First-principles data

Fr2RbGdF6 (space group Fm-3m) was studied in HSE06, where its calculated VBM–CBM gap equals 7.53 eV.